| Crystal | System | Method | Remark | Adsorption energy before reaction (negative if bound) [eV] | Reaction energy (from the separated reactants to the separated products) [eV] | Reaction energy (from the separated reactants to the separated products, at the best site found) [eV] | Reaction energy (from the separated reactants to the adsorbed products, before desorption) [eV] | Desorption energy of the gaseous product [eV] |
|---|---|---|---|---|---|---|---|---|
| α-cristobalite SiO2(101) with 4.9 single silanols per nm² | reaction O-W(NtBu)2(NMe2)* + N2H4 → O-W(NtBu)2(NHNH2)* + HNMe2 (co-reactant's ligand exchange; following O-H* + W(NtBu)2(NMe2)2 → O-W(NtBu)2(NMe2)* + HNMe2; the grafted W is bonded to one O of the surface), 1.63 nm² cell | r2SCAN+rVV10 | not checked against measurements | -0.84 | 0.12 | -0.13 | -0.62 | 0.74 |